First-principles data

We ran MACE-MPA-0 (machine-learned potential) on yttrium replacing tin (YSn) in 4H-tin disulfide (1 in 8) (remark: doubtful: it includes the strain energy of another functional's geometry) and found that its substitution energy is -2.67 eV.
We ran PET-OMAD-S (machine-learned potential) on cadmium replacing copper (CdCu) in intermetallic SrAu$_4$CuGa$_2$ (space group R-3m) (1 in 4) and found that its substitution energy is 0.20 eV.
When phosphorus replacing sulfur (PS) (site 2 of 3) in Zn$_4$Cd$_3$S$_3$Te$_4$ (space group R3m) (1 in 9) is calculated with DFT-HSE06 (remark: doubtful: it includes the strain energy of another functional's geometry), the substitution energy is 2.11 eV.
When bromine replacing tellurium (BrTe) (site 5 of 10) in tantalum tungsten telluride (Ta$_4$WTe$_{10}$) (space group Cm) (1 in 30) is calculated with rVV10, the substitution energy is -0.97 eV.
When iodine replacing sulfur (IS) in 2H-niobium disulfide (1 in 16) is calculated with r²SCAN+rVV10, the substitution energy is 0.03 eV.
We ran SevenNet-0 (machine-learned potential) on nitrogen replacing oxygen (NO) (site 3 of 3) in Pb$_2$NaO$_6$I (space group P2$_1$/c) (1 in 24) and found that its substitution energy is 4.38 eV.
We ran DFT-PBEsol on selenium replacing germanium (SeGe) in Bi$_2$Ge$_3$O$_9$ (space group P6$_3$/m) (1 in 6) and found that its substitution energy is 3.64 eV.
When nickel replacing platinum (NiPt) in intermetallic Ir$_3$Pt (space group I4/mmm) (1 in 8) is calculated with DFT-r2SCAN, the substitution energy is -0.13 eV.
We ran r²SCAN+SOC on indium replacing zinc (InZn) (site 2 of 2) in mercury zinc telluride (HgZn$_2$Te$_3$) (space group Cc) (1 in 12) (remark: doubtful: it includes the strain energy of another functional's geometry) and found that its substitution energy is 1.13 eV.
When hydrogen replacing oxygen (HO) in strontium indate (SrIn$_2$O$_4$) (space group Fd-3m) (1 in 16) is calculated with DFT-HSE06 (remark: doubtful: it includes the strain energy of another functional's geometry), the substitution energy is 4.83 eV.
We ran DFT-PBEsol on cobalt replacing iron (CoFe) (8-fold site) in iron germanide (Fe$_5$Ge$_3$) (space group P6$_3$/mcm) (1 in 20) and found that its substitution energy is -0.08 eV.
When silicon replacing germanium (SiGe) in yttrium nickel aluminum germanide (Y$_3$NiAl$_3$Ge$_2$) (space group P31m) (1 in 6) is calculated with DFT-r2SCAN, the substitution energy is 0.20 eV.